Calculated properties

DFT-r2SCAN predicts that Ti2ZnC MAX phase has an electrons per atom (filled shells, Ti 3d) of 2.9, a band centre from the Fermi level (filled shells, Ti 3d) of -2.07 eV, an electrons per atom (filled shells, Zn 3d) of 10, a band centre from the Fermi level (filled shells, Zn 3d) of -6.82 eV, an electrons per atom (filled shells, C 2p) of 3.4 and a band centre from the Fermi level (filled shells, C 2p) of -3.41 eV.
DFT-r2SCAN gives ScInO (R-3m) an electrons per atom (filled shells, Sc 3d) of 1.4, a band centre from the Fermi level (filled shells, Sc 3d) of -4.98 eV, an electrons per atom (filled shells, In 5s) of 1.2, a band centre from the Fermi level (filled shells, In 5s) of -5.26 eV, an electrons per atom (filled shells, In 5p) of 2.0 and a band centre from the Fermi level (filled shells, In 5p) of -2.98 eV.
r2SCAN+U+rVV10 gives Rb2Mo2O5(C2O4)2·2H2O (P21/c) an electrons per atom (filled shells, Rb 4p) of 6.0, a band centre from the valence band top (filled shells, Rb 4p) of -7.91 eV, an electrons per atom (filled shells, Mo 4d) of 3.4, a band centre from the valence band top (filled shells, Mo 4d) of -3.93 eV, an electrons per atom (filled shells, H 1s) of 0.4 and a band centre from the valence band top (filled shells, H 1s) of -7.13 eV.
r2SCAN+rVV10 predicts that Cs2NaAsCl6 (Fm-3m) has an electrons per atom (filled shells, Cs 5p) of 6.0, a band centre from the valence band top (filled shells, Cs 5p) of -6.49 eV, an electrons per atom (filled shells, As 4s) of 2.0, a band centre from the valence band top (filled shells, As 4s) of -8.93 eV, an electrons per atom (filled shells, As 4p) of 2.2 and an electrons per atom (filled shells, Cl 3p) of 5.6.
DFT-r2SCAN predicts that Sc5TiCu6 (Immm) has an electrons per atom (filled shells, Sc 3d) of 2.0, a band centre from the Fermi level (filled shells, Sc 3d) of -1.93 eV, an electrons per atom (filled shells, Ti 3d) of 3.0, a band centre from the Fermi level (filled shells, Ti 3d) of -1.81 eV, an electrons per atom (filled shells, Cu 3d) of 9.7 and a band centre from the Fermi level (filled shells, Cu 3d) of -3.45 eV.
DFT-r2SCAN gives ScAu6Zn6 (Immm) an electrons per atom (filled shells, Sc 3d) of 1.9, a band centre from the Fermi level (filled shells, Sc 3d) of -2.48 eV, an electrons per atom (filled shells, Au 5d) of 9.8, a band centre from the Fermi level (filled shells, Au 5d) of -4.92 eV, an electrons per atom (filled shells, Zn 3d) of 10 and a band centre from the Fermi level (filled shells, Zn 3d) of -7.87 eV.
DFT-r2SCAN gives UPd2Si2 (I4/mmm) an electrons per atom (filled shells, U 6d) of 2.7, a band centre from the Fermi level (filled shells, U 6d) of -2.97 eV, an electrons per atom (filled shells, U 5f) of 2.9, a band centre from the Fermi level (filled shells, U 5f) of -0.46 eV, an electrons per atom (filled shells, Pd 4d) of 9.2 and a band centre from the Fermi level (filled shells, Pd 4d) of -3.80 eV.
r2SCAN+rVV10 predicts that NiVTe5 (Cmcm) has an electrons per atom (filled shells, Ni 3d) of 8.8, a band centre from the Fermi level (filled shells, Ni 3d) of -2.42 eV, an electrons per atom (filled shells, V 3d) of 4.0, a band centre from the Fermi level (filled shells, V 3d) of -1.75 eV, an electrons per atom (filled shells, Te 5s) of 1.9 and a band centre from the Fermi level (filled shells, Te 5s) of -11.48 eV.
DFT-r2SCAN gives PdAgSb4 (P21/c) an electrons per atom (filled shells, Pd 4d) of 9.2, a band centre from the Fermi level (filled shells, Pd 4d) of -3.86 eV, an electrons per atom (filled shells, Ag 4d) of 9.7, a band centre from the Fermi level (filled shells, Ag 4d) of -5.52 eV, an electrons per atom (filled shells, Sb 5s) of 1.8 and a band centre from the Fermi level (filled shells, Sb 5s) of -9.25 eV.
r2SCAN+U gives CaCd2NpO6 (R3) an electrons per atom (filled shells, O 2p) of 4.9 and a band centre from the valence band top (filled shells, O 2p) of -1.78 eV.
r2SCAN+rVV10 predicts that RaCaBr4 (P2/c) has an electrons per atom (filled shells, Br 4p) of 5.8 and a band centre from the valence band top (filled shells, Br 4p) of -1.16 eV.
DFT-r2SCAN predicts that Au4InBiSb2 (I4/mmm) has an electrons per atom (filled shells, Sb 5p) of 3.4 and a band centre from the Fermi level (filled shells, Sb 5p) of -3.33 eV.